Calculated properties

Formula & Symmetry & System & Functional & Remark & Result \\
\hline
orthorhombic Mg₃Zn₂S₂Te₃ & Imm2, no. 44 & - & r2SCAN meta-GGA & doubtful & directional harmonic mean hole mass ⟨1/m_h*⟩⁻¹ 0.489 mₑ \\
trigonal magnesium cadmium zinc selenide MgCdZn₄Se₆ & P3m1, no. 156 & - & TASK & - & directional harmonic mean hole mass ⟨1/m_h*⟩⁻¹ 0.535 mₑ \\
zincblende SiGe & - & - & r2SCAN meta-GGA & - & directional harmonic mean hole mass ⟨1/m_h*⟩⁻¹ 0.157 mₑ \\
MgIn2SiN4 & I-42m & +2.4% biaxial strain in the (001) plane, other dimensions held & MS0 & - & directional harmonic mean hole mass ⟨1/m_h*⟩⁻¹ 0.921 mₑ \\
trigonal Na₃ClBr₂ & P3̄m1, no. 164 & - & DFT-LDA & - & directional harmonic mean hole mass ⟨1/m_h*⟩⁻¹ 0.986 mₑ; polycrystalline shear modulus in the Voigt-Reuss-Hill approximation 15.34 GPa; modulus of elasticity (Hill average) 38.93 GPa; single-crystal elastic constant C11 47.33 GPa; single-crystal elastic constant C12 16.12 GPa \\
HgPb4S3Se2 & I4/mmm & - & AM05 & - & directional harmonic mean hole mass ⟨1/m_h*⟩⁻¹ 0.316 mₑ \\
tetragonal strontium calcium chromium oxide SrCaCr₂O₈ & I4̄m2, no. 119 & - & r2SCAN meta-GGA & doubtful & directional harmonic mean hole mass ⟨1/m_h*⟩⁻¹ 4.945 mₑ \\
monoclinic bismuth sulfide Bi₂S₃ & P2₁/m, no. 11 & at the lattice parameters of Bi₂Se₃ & GGA-PBEsol & doubtful & directional harmonic mean hole mass ⟨1/m_h*⟩⁻¹ 1.324 mₑ \\
monoclinic C₃₈H₂₂ & P2₁/c, no. 14 & 0.5 GPa & DFT-LDA & - & directional harmonic mean hole mass ⟨1/m_h*⟩⁻¹ 2.794 mₑ \\
trigonal magnesium cadmium mercury selenide Mg₃Cd₂HgSe₆ & P3m1, no. 156 & - & r2SCAN meta-GGA & - & directional harmonic mean hole mass ⟨1/m_h*⟩⁻¹ 0.373 mₑ \\
triclinic C₈H₇BrO₂Ru & P1̄, no. 2 & - & r2SCAN+D3(BJ) & doubtful & directional harmonic mean hole mass ⟨1/m_h*⟩⁻¹ 7.461 mₑ \\
rhombohedral lead strontium telluride Pb₄SrTe₅ & R3̄m, no. 166 & (0001) in-plane biaxial strain of +1.6%, no out-of-plane cell relaxation & r2SCAN meta-GGA & - & directional harmonic mean hole mass ⟨1/m_h*⟩⁻¹ 0.216 mₑ; strain energy 4.855 meV atom⁻¹; average in-plane stress (tensile positive) 1.351 GPa \\
rhombohedral Sc₃AlSe₃S₃ & R3, no. 146 & - & r2SCAN meta-GGA & - & directional harmonic mean hole mass ⟨1/m_h*⟩⁻¹ 0.488 mₑ \\
triclinic C₂H₈ClNOGe & P1̄, no. 2 & 1.5 GPa & rVV10 & - & directional harmonic mean hole mass ⟨1/m_h*⟩⁻¹ 2.712 mₑ \\
monoclinic potassium tantalum niobium oxide K₂TaNbO₆ & Cm, no. 8 & - & optB88-vdW & doubtful & directional harmonic mean hole mass ⟨1/m_h*⟩⁻¹ 1.779 mₑ \\
monoclinic Sc₂GeO₅ & C2/c, no. 15 & - & r2SCAN+rVV10 & doubtful & directional harmonic mean hole mass ⟨1/m_h*⟩⁻¹ 2.781 mₑ \\
trigonal Ge₆SSe₃Te₂ & P3m1, no. 156 & +2% equibiaxial strain in (0001) & GGA-PBEsol & doubtful: the gap is so narrow that the bands may be inverted & directional harmonic mean hole mass ⟨1/m_h*⟩⁻¹ 0.132 mₑ \\
rhombohedral lanthanum nickel cadmium oxide La₂NiCdO₆ & R3̄, no. 148 & - & r2SCAN meta-GGA & - & directional harmonic mean hole mass ⟨1/m_h*⟩⁻¹ 1.796 mₑ \\
rhombohedral aluminum indium selenide AlInSe₃ & R3m, no. 160 & - & r2SCAN+rVV10 & - & directional harmonic mean hole mass ⟨1/m_h*⟩⁻¹ 0.552 mₑ \\
monoclinic In₂Ga₃P₄Sb & Cm, no. 8 & [010] axis strained by +2.4%, remaining dimensions unchanged & GAM & - & directional harmonic mean hole mass ⟨1/m_h*⟩⁻¹ 0.177 mₑ \\
orthorhombic Li₅PS₄Cl₂ & Amm2, no. 38 & under uniaxial strain of -4.5% in the [010] direction & DFT-LDA & - & directional harmonic mean hole mass ⟨1/m_h*⟩⁻¹ 1.039 mₑ \\
monoclinic K₂CP₂ & C2/m, no. 12 & - & optB86b-vdW & doubtful & directional harmonic mean hole mass ⟨1/m_h*⟩⁻¹ 1.297 mₑ \\
tetragonal Cs₂HfClBr₅ & I4mm, no. 107 & at the lattice parameters of Cs₂TiClBr₅ & vdW-DF-cx & doubtful & directional harmonic mean hole mass ⟨1/m_h*⟩⁻¹ 1.045 mₑ \\
triclinic K₂Sb₂TeSe₃ & P1, no. 1 & at the lattice parameters of Rb₂Sb₂TeSe₃ & r2SCAN meta-GGA & doubtful & directional harmonic mean hole mass ⟨1/m_h*⟩⁻¹ 2.584 mₑ \\